Calculated properties

According to r2SCAN, the (010) surface of V3Se4 (space group C2/m) (5.0 Å film) (remark: not the ground state; doubtful: this method may have relaxed the cell to another structure than the given one) has a net magnetic moment of 0.3 μB/atom. According to r2SCAN, ScHfRhCo (110) (space group F-43m, #216) (4.5 Å thick film) has a net magnetic moment of 0.1 μB/atom. At the PBEsol level, L21 CeCu2In (110) (4.7 Å thick film) shows a net magnetic moment of 0.3 μB/atom. At the HSE06 level, VSnO4 (space group I41md, #109) shows a net magnetic moment of 0.2 μB/atom. According to PBEsol, CrIn2Se2S2 (space group Imma, #74) has a net magnetic moment of 0.4 μB/atom. According to r2SCAN, GdPd2Si3 (space group P6/mmm, #191) has a net magnetic moment of 1.2 μB/atom. According to PBEsol, Ti5TaCo4 (space group P4/mmm, #123) has a net magnetic moment of 0.2 μB/atom. At the HSE06 level, MnFeGe (space group Pmmn, #59) shows a net magnetic moment of 2.1 μB/atom. At the HSE06 level, CaMn4Ge6 (001) (space group I-42m, #121) (4.4 Å thick film) shows a net magnetic moment of 1.4 μB/atom. According to PBEsol, Ru5Co4Ni (space group P4/m) (remark: doubtful) has a net magnetic moment of 0.3 μB/atom. At the optB88-vdW level, Y6CoBr10 (001) (space group P-1, #2) (8.4 Å thick film) shows a net magnetic moment of 0.1 μB/atom. At the HISS level, Li2PbMnCl6 (space group R-3, #148) shows a net magnetic moment of 0.5 μB/atom. According to HSE06, the (110) surface of Mn2As2O7 (space group C2/m) (15.7 Å film) (remark: not the ground state) has a net magnetic moment of 0.9 μB/atom. According to r2SCAN+D3(BJ)-ATM, MgVN2 (10-10) (space group R-3m, #166) (4.2 Å thick film) has a net magnetic moment of 0.1 μB/atom. According to HISS, Fe2PtPdNi2 (110) (space group P4/mmm, #123) (3.7 Å thick film) has a net magnetic moment of 1.5 μB/atom. At the r2SCAN+rVV10 level, Ti5TaCo6 (010) (space group Cmmm, #65) (12.5 Å thick film) (remark: doubtful) shows a net magnetic moment of 0.3 μB/atom.